[r2SCAN+SOC] GaAl4AsSb4 (Imm2), (100) surface, 8.6 Å film (remark: doubtful: it includes the strain energy of another functional's geometry): E_surf = 0.63 J m-2